{"formula": "Ra2LuMoO6(110) surface", "sg": "Fm-3m", "case": "8.9 Å film", "xc": "DFT (PBEsol)", "density of electronic states g(E) within roughly 0.2 eV on either side of the Fermi level [states/eV per atom]": 0.493}
{"formula": "WReS3Se", "sg": "Cm", "case": "two-dimensional structure, 3 layers", "xc": "rVV10", "density of electronic states g(E) within roughly 0.2 eV on either side of the Fermi level [states/eV per atom]": 0.491}
{"formula": "Ru3CuAl6", "sg": "Amm2", "case": "(010) surface, 8.7 Å film", "xc": "HSE06 hybrid DFT", "density of electronic states g(E) within roughly 0.2 eV on either side of the Fermi level [states/eV per atom]": 0.295}
{"formula": "HfVAu4", "sg": "P4/mmm", "xc": "DFT-LDA", "density of electronic states g(E) within roughly 0.2 eV on either side of the Fermi level [states/eV per atom]": 0.866, "spin polarization around the Fermi energy [%]": 58.36, "maximum site-projected spin moment [Bohr magnetons]": 1.901}
{"formula": "LaIrRhSnP(100) surface", "sg": "P4/nmm", "case": "6.2 Å film", "xc": "HSE06 hybrid DFT", "density of electronic states g(E) within roughly 0.2 eV on either side of the Fermi level [states/eV per atom]": 0.375}
{"formula": "V4InC2As(11-20) surface", "sg": "P-6m2", "case": "7.6 Å film", "xc": "r2SCAN meta-GGA", "density of electronic states g(E) within roughly 0.2 eV on either side of the Fermi level [states/eV per atom]": 0.787}
{"formula": "AgIn5", "case": "(110) film, about 9 Å thick, with Cd for the outermost In", "xc": "DFT-LDA", "remark": "doubtful", "density of electronic states g(E) within roughly 0.2 eV on either side of the Fermi level [states/eV per atom]": 0.380}
{"formula": "Bi3AsSe2(010) surface", "sg": "C2/c", "case": "20.7 Å film", "xc": "HISS", "density of electronic states g(E) within roughly 0.2 eV on either side of the Fermi level [states/eV per atom]": 0.415}
{"formula": "TaRu(100) surface", "sg": "Cmmm", "case": "12.2 Å film", "xc": "HSEsol", "density of electronic states g(E) within roughly 0.2 eV on either side of the Fermi level [states/eV per atom]": 0.661}
{"formula": "Y2Pd2In", "case": "(100) film, about 8 Å thick, with Cu for the outermost Pd", "xc": "HSE06 hybrid DFT", "density of electronic states g(E) within roughly 0.2 eV on either side of the Fermi level [states/eV per atom]": 0.564}
{"formula": "Pd6CuAl2", "sg": "Fmmm", "xc": "MS-B86bl", "density of electronic states g(E) within roughly 0.2 eV on either side of the Fermi level [states/eV per atom]": 0.345}
{"formula": "TaPd6Cu5", "sg": "Cmmm", "case": "(010) surface, 17.6 Å film", "xc": "r2SCAN meta-GGA", "density of electronic states g(E) within roughly 0.2 eV on either side of the Fermi level [states/eV per atom]": 0.304}
{"formula": "SrCaPtAu", "sg": "F-43m", "case": "(110) surface, 5.1 Å film", "xc": "HSE06 hybrid DFT", "remark": "doubtful", "density of electronic states g(E) within roughly 0.2 eV on either side of the Fermi level [states/eV per atom]": 0.331}
{"formula": "SrMgZn2Ge2", "case": "(11-20)-oriented slab, about 9 Å thick (on the ordered crystal's own axes), with Ag for the outermost Zn", "xc": "r2SCAN meta-GGA", "density of electronic states g(E) within roughly 0.2 eV on either side of the Fermi level [states/eV per atom]": 0.426}
{"formula": "V2AuS4", "sg": "Imm2", "xc": "r2SCAN+SOC", "density of electronic states g(E) within roughly 0.2 eV on either side of the Fermi level [states/eV per atom]": 0.697}
{"formula": "Zr3VS8", "sg": "R-3m", "case": "two-dimensional structure, 2 layers", "xc": "DFT (PBEsol)", "density of electronic states g(E) within roughly 0.2 eV on either side of the Fermi level [states/eV per atom]": 0.385, "spin polarization around the Fermi energy [%]": 98.41, "maximum site-projected spin moment [Bohr magnetons]": 1.006}
{"formula": "ordered In0.75Al0.25P(11-20) surface", "sg": "R-3m", "case": "7.6 Å film", "xc": "HSE06 hybrid DFT", "density of electronic states g(E) within roughly 0.2 eV on either side of the Fermi level [states/eV per atom]": 0.327}
{"formula": "Mg4RhAu2Ag(11-20) surface", "sg": "R-3m", "case": "9.1 Å film", "xc": "r2SCAN meta-GGA", "remark": "doubtful", "density of electronic states g(E) within roughly 0.2 eV on either side of the Fermi level [states/eV per atom]": 0.435}
{"formula": "Cr2Fe5(001) surface", "sg": "I4/mmm", "case": "9.6 Å film", "xc": "v2-sregTM", "density of electronic states g(E) within roughly 0.2 eV on either side of the Fermi level [states/eV per atom]": 0.872, "spin polarization around the Fermi energy [%]": 57.73, "maximum site-projected spin moment [Bohr magnetons]": 2.924}
{"formula": "SrAu6Si(10-10) surface", "sg": "R-3m", "case": "3.9 Å film", "xc": "r2SCAN meta-GGA", "density of electronic states g(E) within roughly 0.2 eV on either side of the Fermi level [states/eV per atom]": 0.263}
{"formula": "Ti6RuFe", "case": "(100)-oriented slab, about 11 Å thick ({110} on the underlying tetragonal axes), with Ni for the outermost Fe", "xc": "DFT (PBEsol)", "density of electronic states g(E) within roughly 0.2 eV on either side of the Fermi level [states/eV per atom]": 1.161}
{"formula": "SrVCoP2(100) surface", "sg": "I-4m2", "case": "7.6 Å film", "xc": "HLE17", "density of electronic states g(E) within roughly 0.2 eV on either side of the Fermi level [states/eV per atom]": 0.548, "spin polarization around the Fermi energy [%]": -14.68, "maximum site-projected spin moment [Bohr magnetons]": 2.329}
{"formula": "RuPt5Pd4(110) surface", "sg": "P4/mmm", "case": "3.9 Å film", "xc": "r2SCAN meta-GGA", "density of electronic states g(E) within roughly 0.2 eV on either side of the Fermi level [states/eV per atom]": 1.527}
{"formula": "Ta4NiP(101) surface", "sg": "P4/mcc", "case": "3.8 Å film", "xc": "DFT (PBEsol)", "density of electronic states g(E) within roughly 0.2 eV on either side of the Fermi level [states/eV per atom]": 0.941}